TaWB4 [P-6m2]
functional: PET-OMat-S (machine-learned potential)
ΔE$_{f}$: -0.46 eV per atom

ThCr2Si2-type LaNi$_{2}$As$_{2}$
functional: PBEsol
ΔE$_{f}$: -0.87 eV per atom

monoclinic TaPtSe$_{2}$Te$_{2}$ [#10]
functional: r2SCAN+rVV10
remark: doubtful: it includes the strain energy of another functional's geometry
ΔE$_{f}$: -0.39 eV per atom

CrNiB8 [C2/m]
functional: PBEsol
ΔE$_{f}$: -0.04 eV per atom

monoclinic Mo$_{4}$SeTe$_{7}$ [#6]
functional: r2SCAN
remark: doubtful: it includes the strain energy of another functional's geometry
ΔE$_{f}$: -0.36 eV per atom

orthorhombic K$_{2}$SbNbO$_{6}$ [#25]
functional: PBEsol
ΔE$_{f}$: -2.14 eV per atom

hexagonal MoReTe$_{4}$ [#187]
functional: TPSS
remark: doubtful: it includes the strain energy of another functional's geometry
ΔE$_{f}$: -0.01 eV per atom

trigonal GaIn$_{3}$N$_{4}$ [#156]
functional: vdW-DF-cx
ΔE$_{f}$: -0.27 eV per atom

tetragonal CdSnS$_{2}$ [#123]
functional: PW91
ΔE$_{f}$: -0.61 eV per atom

tetragonal TaVC$_{2}$ [#123]
functional: PBEsol
ΔE$_{f}$: -0.54 eV per atom

orthorhombic Nb$_{2}$SC [#44]
functional: PBEsol
ΔE$_{f}$: -0.78 eV per atom

PbCdTe2 [P3m1]
functional: PBE
ΔE$_{f}$: -0.33 eV per atom